1. V2ZnN (space group P63/mmc): r2SCAN meta-GGA volume 12 Å³/atom
2. Co3Ge2 (space group Pnma, No. 62): r2SCAN meta-GGA net magnetic moment 0.0 μB/atom
3. LiSr15(O2)16 (space group Cm), (11-1) surface: r2SCAN meta-GGA surface energy 0.7 J/m2
4. Cd2Zn3Se3S2 (space group P21): r2SCAN meta-GGA shear modulus 24 GPa, Young's modulus 64 GPa
5. ordered Sn0.5Ge0.5Te (space group P21/c, No. 14): r2SCAN+rVV10 formation energy -0.1 eV/atom
6. SrGe4O9 (space group P321): a search for surface states (r2SCAN) (remark: a learned potential puts a cut that couldn't be used 0.25 J/m² lower) calculated reach of empty surface states into the gap 0.02 eV, calculated reach of filled surface states into the gap 1.15 eV, calculated part of the gap that surface states fill 1.17 eV
7. Nb3MoN5 (space group Cm, No. 8): r2SCAN meta-GGA density 7.39 g/cm³, energy above competing phases 68 meV/atom, cohesive energy 6.45 eV/atom, states at Fermi level 0.25 per eV per atom
8. Tl4TiO4 (space group I41/a): r2SCAN+rVV10 density 7.53 g/cm³, cohesive energy 4.41 eV/atom
9. AgInSi2As4 (space group I-4): DD-RSH-CAM with spin-orbit coupling calculated excess of the least direct gap over the band gap by DD-RSH-CAM 0.00 eV
10. Mg10Al6B (space group P-3m1, No. 164): r2SCAN meta-GGA net magnetic moment 0.0 μB/atom
11. Th3ZrTiN5 (space group Cm, No. 8): GGA-PBEsol formation energy -1.6 eV/atom
12. Cs24Sn7As2Te22Se (space group P1, No. 1), ISPIN = 1: HSEsol density 4.63 g/cm³
13. Ca2B2S5(1 0 0) slab (space group C2/c, No. 15): r2SCAN meta-GGA surface energy 0.4 J/m2
14. Ni3Ir3B5 (space group Cmcm): r2SCAN meta-GGA shear modulus 53 GPa, Young's modulus 149 GPa
15. CaSn2As2 (space group R-3m, No. 166): r2SCAN+rVV10 mean surface energy of the equilibrium shape 0.46 J/m², share of the equilibrium shape on its main form of face 46 %, flatness of the equilibrium shape 1.53, elongation of the equilibrium shape 1, sphericity of the equilibrium shape 0.84, formation energy of a 5 nm particle -0.525 eV per atom
16. TlCrS2 (space group R-3m, No. 166): r2SCAN+rVV10 formation energy -0.8 eV/atom